First-principles data

We ran r2SCAN on tetragonal Er2Re3Si5 (No. 128) and found that its DOS at the Fermi level is 0.36 per eV per atom.